crystal & space group & case & method & remark & result \\
\hline
alpha-Al2O3 & - & substitutional Zn impurity at the Al site neighboring a substitutional C impurity at the O site, lowest-energy configuration for each charge state & HSE06 hybrid DFT & the supercell may bias an open shell's anisotropy; not checked against measurements & gradient of formation energy against tensile biaxial strain, (001) plane, charge +2, p-type limit (EF at VBM) -161 meV/%; rate of change of the formation energy with uniaxial-stress tensile strain along [100], q = +2, Fermi energy at the valence band edge, lowest value over orientations -146 meV/%; max ∂E_form/∂ε for [100] uniaxial stress, tension positive, maximum taken over orientations, charge state q = +2, εF = VBM 31 meV/% \\
amorphous 2:3:1 indium-gallium-zinc oxide & - & In atom (with a share of the trapped electrons; neighbours O at 2.13, 2.14, 2.17 and 2.19 Å; nearest metal In at 2.72 Å; 1.77 Å from the defect) at an O vacancy (charge 0; the missing O was bonded to 3 In; nearest metals In at 1.8 Å, In at 2.0 Å, In at 2.5 Å, Zn at 3.4 Å and Ga at 3.5 Å) & r2SCAN meta-GGA & such values missed their lab check, which had only other elements; a learned potential made the glass & ¹¹⁵In NQCC (C_Q) 267 MHz; EFG asymmetry parameter η 0.19 \\
monoclinic HfO2 & P21/c & Ti on Hf's site next to interstitial F, charge -2, spin 1/2, about C1 symmetry, nucleus: Hf with 7 O at 2.02 to 2.27 Å, 3.34 Å from the atom with the most spin & HSE06 hybrid DFT & - & N↑ − N↓ in the atom's Voronoi cell 0.001 electrons; Nd↑ − Nd↓ in the atom's PAW sphere 0.001 electrons \\
inward diffusion of C at the stepped Rh(211) surface & - & 1.4 C atoms/nm², from its most stable site on the surface to that up to 2.15 Å deep & RPBE on rescaled rev-vdW-DF2 geometries & the same calculation in rev-vdW-DF2 missed its lab check & overall energy barrier without zero-point correction 1.41 eV \\
2H-WSe2 & - & substitutional Re impurity at the W site neighboring a substitutional Cl impurity at the Se site, 2H, expt. lattice, 0 charge state & r2SCAN meta-GGA & such values missed their lab check, which had only other elements & initial-state W 4f core-level binding-energy shift relative to the perfect crystal, averaged over 2 atoms 2.5 Å from the defect center 0.22 eV; initial-state Se 3d core-level binding energy shift relative to the pristine crystal, averaged over 2 atoms at 2.6 Å from the defect center (lower value of 2 inequivalent site types at that distance) 0.04 eV; initial-state Se 3d core-level binding energy shift relative to the pristine crystal for an atom 2.6 Å from the defect center (higher value of 2 inequivalent site types at that distance) 0.13 eV; initial-state Se 3d core-level shift ΔEB with respect to the perfect crystal for the atom at 3.5 Å from the defect centre 0.00 eV; initial-state W 4f core-level binding-energy shift relative to the perfect crystal, averaged over 2 atoms 3.5 Å from the defect center 0.04 eV; initial-state Se 3d core-level binding-energy shift relative to the perfect crystal, averaged over 2 atoms 3.7 Å from the defect center 0.02 eV \\
a-Ga2O3 & - & O atom (of a hydroxyl; neighbours Ga at 1.87 Å (which has 4 O), Ga at 1.98 Å (5 O); H at 0.967 Å; 0.97 Å from the defect) at interstitial H (charge +1; as a hydroxyl; nearest metals Ga at 2.4 Å, Ga at 2.4 Å, Ga at 2.8 Å, Ga at 3.0 Å and Ga at 3.3 Å), broadened by 1 eV, energy scale aligned to the experimental peak of ZnO & LAK with a full core hole on r2SCAN geometries & not checked against measurements; a learned potential made the glass & cross section at the 1st of 3 maxima in the O K-edge NEXAFS spectrum 1.54 Mb; peak absorption cross section at the oxygen K edge (2nd peak out of 3) 0.93 Mb; peak absorption cross section σ_peak at the oxygen K edge (3rd peak out of 3) 0.73 Mb \\
cubic diamond (C) & - & Se on a lattice site, charge -1, spin 1/2, about Cs symmetry, nucleus: C with 4 C at 1.52 to 1.56 Å, 2.56 Å from the atom with the most spin & HSE06 hybrid DFT & this charge is never the stable one; probably depends on the cell's size & ¹³C hyperfine tensor eigenvalue with the smallest absolute value 33.4 MHz; middle principal component of the carbon-13 HFC tensor (ordered by magnitude) 33.9 MHz; principal ¹³C hyperfine coupling constant of largest magnitude 35.3 MHz; part of the ¹³C hyperfine constant a_iso due to core-electron spin polarization 1.47 MHz \\
a-InGaZnO4 terminated by OH at an areal density of 6.9 nm⁻² & - & band of the O-H stretch of OH bonded to Ga (one mode per cell) at the reacting site before the step O-H* + HfCl4 → O-HfCl3* + HCl, simulation cell of 1.2 nm² & r2SCAN+rVV10 & not checked against measurements; one small patch, and a learned potential made the glass & IR band intensity per simulation cell (electric field along the surface normal) 7.9 km/mol \\
cubic Mg1 Se4 Zn3 & P-43m & substitutional Y impurity at the Zn site, ordered compound, μi set to the pure elements & HSE06 hybrid DFT & a hybrid suits this metal reservoir poorly; not checked against measurements & formation energy ΔEf with the Fermi level at the center of the bandgap -1.96 eV; most stable charge state with the Fermi level at midgap 1 e; formation energy E_f of the defect with charge +1 for a Fermi level at the top of the valence band -3.28 eV \\
amorphous Ga-Zn mixed oxide with a molar Ga-to-Zn ratio of 1:1 & - & O atom (bonded to 1 Ga and 2 Zn at 1.81 to 1.90 Å), defect-free, melt-quenched sample 7 & LAK on r2SCAN geometries & such values missed their lab check; a learned potential made the glass & oxygen-17 quadrupolar coupling C_Q 4.04 MHz \\
IrAl & Pm-3m & interstitial He, most stable site, He next to 1 Al & r2SCAN meta-GGA & the real crystal is probably full of vacancies, unlike this ideal one & partial charge on helium from Bader analysis -0.16 e; helium atomic volume V from Bader partitioning 3.6 Å3 \\
molybdenum substituted on an Si site at the coincidence interface of tetragonal MoSi2(110) with O-terminated low (α) quartz SiO2(0001) & - & interface area per antisite atom 1.59 nm², commensurate at 9:7 surface cells, 19° twist, SiO2 strains 4.4% / 4% & DFT (PBEsol) & not checked against measurements; an idealized interface, with no sites tried inside the SiO2; the partner has distorted & ΔE_seg for the lowest-energy segregation site, bulk MoSi2 substitutional reference (negative = attractive) -2.74 eV \\
TS of the protolysis ReCl5(g) + HN(CH3)2(g) → Re(N(CH3)2)Cl4(g) + HCl(g) & - & reaction in the triplet state & ωB97X-D3(BJ) & - & breaking rhenium–chlorine bond distance 2.64 Å; MBO of the breaking Re–Cl bond 0.46; breaking hydrogen–nitrogen bond distance 1.51 Å; MBO of the breaking H–N bond 0.21; length of the developing rhenium–nitrogen bond 1.99 Å; forming-bond Re-N Mayer BO 0.94 \\
short-circuited RuO2(100)/Hf0.5Zr0.5O2(001)/RuO2(100) capacitor with a polar Pca2_1 film and O-terminated electrodes & - & 8 cation planes thick, ordered alloy, rutile RuO2 strained to fit the film, abrupt single-domain model, polarization counted from cubic fluorite, with 1 O added for each outermost cation at its top interface, polarized away from the top interface, at the interface that the polarization points away from & r2SCAN+rVV10 & not checked against measurements; the film reconstructed here & number of film–electrode O–O contacts per unit area 3.8 per nm²; minimum O–O contact distance across the film/electrode interface 1.41 Å; mean contact length d_mean between the film's oxygen and the electrode's oxygen 1.42 Å; number of contacts per unit area between film O and electrode Ru atoms 7.6 per nm²; min. contact length (film O to electrode Ru) 1.78 Å; ⟨d⟩ of O(film)–Ru(electrode) contacts 1.93 Å \\
SiH3Cl* → SiH3* + Cl* elementary reaction on Si-terminated NiSi2 ((111) facet) with an Cl precoverage of 9.5 per nm² & - & A = 1.15 nm² & RPBE//rev-vdW-DF2 & not checked against measurements; the surface itself rearranges; the layer rearranges into a higher form than its reference, and a lower one may exist & reaction energy with each species adsorbed separately 2.61 eV \\
Fe-doped 2H-WSe2 (P63/mmc) with 4.17% of W sites substituted (6.7×10²⁰ cm⁻³) & - & bulk layered host, neutral dopant superlattice, pristine r2SCAN+rVV10 lattice constants, dopant site symmetry -6m2, without spin-orbit coupling & LAK on r2SCAN+rVV10 geometries & not checked against measurements; another form is close in energy, and other methods may prefer it; the valence band edge is ill-defined & mean energy of the lowest Fe d minority-channel level in the conduction band above the VB edge 1.53 eV; minimum energy of the lowest spin-minority Fe d level in the CB, measured from the valence band maximum 1.33 eV; minority-spin lowest Fe d band top in the conduction band, referenced to the valence band maximum 1.73 eV; occupancy of the lowest Fe d level in the conduction band, minority spin 0.0 %; Fe-projected weight of the lowest spin-minority Fe d state in the conduction band 49 % \\
zircon-type HfSiO4 & - & As interstitial, at the lowest point of the migration energy curve & r2SCAN meta-GGA & a rival form or path lies close; not checked against measurements & lowest principal value of the force dipole tensor at defect charge q = +3, Fermi level at the top of the valence band (positive when it dilates the crystal) 13.3 eV; middle of the three eigenvalues of the elastic dipole P, charge state q = +3, Fermi level pinned at the VBM, P > 0 for expansion 26.0 eV; P_max(q = +3, EF = E_VBM), largest eigenvalue of the elastic dipole tensor (positive = expansion) 32.5 eV \\
MFM capacitor at V = 0 (film: Pca21 Hf0.5Zr0.5O2 (111), both electrodes: Ru (0001)) & - & 6 cation planes thick, ordered alloy, hcp Ru strained to fit the film, abrupt single-domain model, polarization counted from cubic fluorite, with Mo in place of all the outermost cations and 1 O added for each outermost cation at its top interface, polarized toward the top interface & TASK on r2SCAN+rVV10 geometries & the same calculation in HSE06 missed its lab check; rough, as the potential in the film isn't linear; the film became distorted at an interface & electron Schottky barrier height with polarization pointing away from the interface 2.39 eV; electron barrier height for polarization directed toward the interface 2.81 eV; depth of the valence-band maximum below the electrode Fermi level (P away from the interface) 3.02 eV; hole barrier height for polarization directed toward the interface 2.59 eV \\
C diffusion along the coincidence interface of Ru(0001) with Si-terminated 3C-SiC(111) & - & 4:3 lattice match, 30° rotation, strains of 1.4% and 1.4% in SiC & DFT (PBEsol) & the same calculation in r2SCAN missed its lab check; an idealized interface & segregation energy from the energetically most favorable site in bulk ruthenium (negative if exothermic) -0.61 eV \\
amorphous In-Ga-Zn oxide (In:Ga:Zn = 1:4:1) & - & defect-free, quenched sample 8 & HSE06 ΔSCF on r2SCAN geometries & such values missed their lab check; a learned potential made the glass & change in the average core-level separation Eb(O 1s) − Eb(In 3d) compared with the In2O3 crystal 0.22 eV; change in mean [BE(O 1s) − BE(Ga 2p)] vs. crystalline β-Ga2O3 -0.18 eV; change in the average core-level separation Eb(O 1s) − Eb(Zn 2p) compared with the ZnO crystal -0.10 eV \\
2H-AlN & - & substitutional S impurity at the N site neighboring a substitutional Li impurity at the Al site, charge +2, spin 3/2, about C3v symmetry, nucleus: N with 4 Al at 1.87 to 1.90 Å, 2.91 Å from the atom with the most spin, mean of 6 alike & r2SCAN on HSE06 geometries & the ground state is unsure; in a test radical the isotropic part was over 25% off the all-electron value & ¹⁴N Fermi contact hyperfine constant 1.05 MHz; axial part b of the ¹⁴N hyperfine interaction (A∥ = a_iso + 2b) 0.83 MHz \\
Ru(0001), with a quarter layer of O in hcp hollows (2×2) & - & Cl atom (bonded to Nb, and to 2 Ru of the surface) of intact adsorbed NbCl5, coverage 0.99 per nm² & r2SCAN ΔSCF on r2SCAN+rVV10 geometries & not checked against measurements & ΔEB(Cl 2p3/2) + Φ(adsorbate-free surface), relative to the average over 5 Cl bonded to Nb in gaseous NbCl5 -1.90 eV; initial-state part of the Cl 2p3/2 shift (relative to Cl bonded to Nb in gaseous NbCl5, a mean over 5 such atoms, after adding the adsorbate-free surface's work function) 0.65 eV; final-state (screening) part of the Cl 2p3/2 shift (relative to Cl bonded to Nb in gaseous NbCl5, a mean over 5 such atoms, after adding the adsorbate-free surface's work function) -2.55 eV \\
hexagonal Si2 Ta1 & P6_222 & unsupported (10-11) film with a thickness of 0.78 nm, made, 20-layer slab, Si-terminated on both sides, outermost Si–Si interlayer spacing 0.67 Å before relaxation, transport along [1-210] at 300 K & RPBE on rescaled r2SCAN geometries & not checked against measurements & ballistic conductance per width G/W at -0.2 eV relative to the Fermi level 2.66 G₀/nm; ballistic conductance per width G/W at -0.1 eV relative to the Fermi level 2.47 G₀/nm; ballistic conductance per width G/W at +0.1 eV relative to the Fermi level 1.61 G₀/nm; ballistic conductance per width G/W at +0.2 eV relative to the Fermi level 1.88 G₀/nm \\
a single Al adatom at a B step (with a triangular microfacet) of Hf(0001) & - & - & transition-state theory on PBEsol & the same calculation in r2SCAN+rVV10 missed its lab check on barriers; the prefactor is assumed, and may be tenfold off & interlayer mass-transport rate per path, exchange mechanism, downward, at 25 °C 1.2e+10 s⁻¹; interlayer mass-transport rate per path, exchange mechanism, downward, at 100 °C 4e+10 s⁻¹; interlayer mass-transport rate per path, exchange mechanism, downward, at 250 °C 1.6e+11 s⁻¹ \\
aqueous conversion of [CrO3(H3PO4)] (tetrahedral, singlet, ligand bound by 1 phosphoryl O, protonated at phosphoryl O ×3) to [CrO2(H2PO4)(OH)] (tetrahedral, singlet, ligand bound by 1 phosphoryl O, protonated at phosphoryl O ×2) & - & balanced by liquid water; ligand, in any protonation state: phosphate & LC-ωPBE-D3(BJ)/SMD//B3LYP-D4 with no outer waters & not checked against measurements & ΔG° at 25 °C 8.3 kJ/mol \\
a-ZrF4 & - & top Zr atom (originally bonded to 6 F) carrying 2 OCH3 (the surface has 2 F fewer), cell area 1.39 nm² & r2SCAN+rVV10 & one site of one small amorphous model & atoms-in-molecules (AIM) Bader charge of Zr 2.77 e; Q_Bader(ligands, total) -1.10 e; distance the Zr atom is displaced outwards -0.15 Å; smallest bond length linking the zirconium atom to the surface 2.08 Å; number of remaining Zr–surface bonds 5 \\
polar orthorhombic Hf0.5Zr0.5O2 (space group 29) with cation-site Ba at 3.12% and compensating O vacancies on 1.56% of the O sublattice & - & (111) epitaxial film, -2% biaxial strain, alloy modeled by one Zr16Hf15BaO63 SQS, polarization reversal of 32 formula units along the lowest path found without constraints & DFT (PBEsol) & not checked against measurements & switching barrier Eb 26.9 meV per formula unit \\
rhombohedral InGaZnO4 (R3m) with Mn substituting for 11.1% of the In (1.4×10²¹ dopants per cm³) & - & crystal with separate Ga and Zn layers, periodically repeated neutral dopants, lattice parameters fixed at the undoped r2SCAN values & r2SCAN meta-GGA & not checked against measurements & mean lattice strain Δa/a on cell relaxation -0.277 %; lattice strain Δc/c₀ at zero stress -0.101 %; lattice strain ε⊥c for an unconstrained cell -0.365 %; doping-induced linear strain coefficient β (ε = βN) -2.03 Å3; computed band gap change due to dopant-induced lattice strain alone 0.028 eV \\
Mg-for-Co substitution at the coincidence-site-lattice interface of CoSi2(111) (Si-terminated) and TaN(0001) (WC-type, Ta-terminated) & - & A = 0.86 nm² per solute, coincidence lattice of 7:12 surface meshes, azimuthal rotation 10.9°, TaN strained by -2.2% and -2.2% & RPBE & the same calculation in r2SCAN missed its lab check; an idealized interface, with no sites tried inside the TaN; the conductor would break within itself first & change in ideal work of separation per segregant atom, Rice-Wang thermodynamic model, segregant on the TaN fracture surface (negative if embrittling) -0.85 eV \\
O vacancy near the interface of SiO2 on relaxed Si0.25Ge0.75(001) & - & 0.1 Å into the Si0.25Ge0.75 from interface 1, total charge 0, reaction: Si-Si + H2 → Si-H + H-Si & HISS + transition-state theory with a kT/h prefactor & one path at one site in one model; may include a change elsewhere in the stack; not checked against measurements & log10 kr (s⁻¹, ZPE-corrected, T = 125 °C) -15.8; log10 kr (s⁻¹, ZPE-corrected, T = 400 °C) -3.9 \\
a-Al2O3/a-InGa3Zn2O8 stack & - & O atom (bonded to 3 Al at 1.77 to 1.85 Å; 3.2 Å from the defect's centre; 3.5 Å into the amorphous Al2O3 from the interface) at an O vacancy (charge +2; 1.2 Å into the amorphous Al2O3 from the interface) in a stack & PBEsol ΔSCF on HSE06 geometries & atoms' shifts narrowly missed their lab check; one small model of the interface; includes a wider rearrangement of the stack; atoms move off their sites & O 1s chemical shift from the average binding energy in the bulk-like region of the amorphous Al2O3 in the absence of the defect 0.73 eV; ΔE_init(O 1s) relative to the mean binding energy inside defect-free a-Al2O3 0.72 eV; total minus initial-state O 1s BE shift, both measured from the mean line inside the amorphous Al2O3 with the defect absent 0.01 eV \\
Hf1 O4 Zr1 & Pc & substitutional C impurity at the O site, O site, 2 Hf + 2 Zr neighbours at a mean 2.19 Å, net moment 0 μB at charge +2 and 1 μB at charge +1, metastable form at charge +2 & DD-r2SCAN & one charge is never the lowest (negative U); such barriers missed their lab check, and real ones can be far lower & classical electron-capture energy barrier from the crossing of the configuration-coordinate curves, initial charge +2 0.76 eV; Marcus electron-capture barrier, q = +2 0.64 eV \\